Calculated properties

When In₅Sb₃As₂ (I4̄m2, #119) is calculated with DFT-PBE, the volume is 34 Å³/atom.

When NbWO5 (I4mm) (at 6 GPa) is calculated with DFT-PBE, the lattice parameter a is 5.251 angstrom, the unit-cell parameter c is 9.055 angstrom, the crystal density is 4.745 g/cc, the avg. NN distance rNN is 1.858 angstrom, the shortest Nb nearest-neighbour distance is 1.882 angstrom and the longest Nb–neighbour distance in the first coordination sphere is 1.931 angstrom.